Calculated properties

Sc_Al + Sc_Al defect pair at the 180° domain wall parallel to (21-30) in hexagonal wurtzite AlN, kinked IDB*, kink spacing 2½ cells, migrating by kink motion, charge state 0, defect at fractional coordinates (0.333, 0.667, 0) and (-0.667, -0.333, 0) of the nonpolar parent cell, one defect per 82 Å² of wall
functional: PBEsol on r²SCAN+rVV10 geometries
remark: not checked against measurements
defect–wall interaction energy, with attraction counted as positive: 0.065 eV
abs(E_domain 1 − E_domain 2) of the defect: 0.000 eV

polar orthorhombic Pca2₁ Hf0.5Zr0.5O2 with an O vacancy at the 180° domain wall on (100), with the tetragonal pattern reversed and the polar layers in register, cations ordered in planes that alternate along c, charge +2, defect at (0.25, 0.75, 0.25) of the non-polar parent's cell, 3-fold O site, one defect per 51 Å² of wall
functional: r²SCAN on r²SCAN+rVV10 geometries
remark: not checked against measurements; the wall slides freely from some places; the wall is held partway through a step, so it depends on the defects' spacing; uncorrected for its images' field, which can attract the wall
defect–wall interaction energy, with attraction counted as positive: 1.135 eV

Ta in place of Hf paired with N in place of O at the 180° domain wall on (010) in polar orthorhombic (Pca21) HfO2, tetragonal mode flipped at the wall with zero polar-layer shift (local Pbca stacking), total defect charge 0, sites (0, 0, 0) and (0.25, -0.25, 0.25) of the nonpolar prototype cell, 3-fold O site, areal pair density 1/(53 Å²)
functional: r²SCAN+rVV10
remark: not checked against measurements
defect–wall interaction energy, with attraction counted as positive: 0.084 eV
abs(E_domain 1 − E_domain 2) of the defect: 0.000 eV

substitutional La on the Hf site at the 90° head-to-tail (011) domain wall of orthorhombic Pca2_1 Hf0.5Zr0.5O2, a twin that exchanges b and c, by the operation (a,c,b), cations ordered in planes that alternate along a, charge -1, defect at (0, 0, 0) of the non-polar parent's cell, one defect per 75 Å² of wall
functional: r²SCAN on r²SCAN+rVV10 geometries
remark: not checked against measurements; the periodic cell distorts the wall's potential step; the wall slides freely from some places; uncorrected for its images' field, which can attract the wall
defect–wall interaction energy, with attraction counted as positive: 0.168 eV